Within CAM-B3LYP, HfSnSSe3 [P3m1] (at 2 GPa) is found to have a calculated minimum direct band gap of 4.697 eV.
Within DFT-HSE06, NbPt2Cu [P4/mmm, no. 123] is found to have a calculated electronic band gap of 0.00 eV.
Within DFT-PBEsol, CaRhCoP2 [I-4m2, no. 119] ([110], [001] shear strain component = +4.5%) is found to have a DOS within ~0.2 eV of EF of 0.628 states/eV per atom, a spin polarization ratio near the Fermi energy of 12.45 %, a max. atomic spin moment ms of 0.445 μ_B, an energy relative to the unstrained structure of 8.224 meV atom⁻¹ and a shear stress of 4.047 GPa.
Sn7STe6 [R-3m] was studied in PET-OMAD-S (machine-learned potential), where its G_VRH equals 22.22 GPa, its modulus of elasticity (Hill average) equals 57.25 GPa, its C11 equals 73.29 GPa, its C12 equals 22.29 GPa, its C13 equals 38.86 GPa and its C33 equals 59.64 GPa.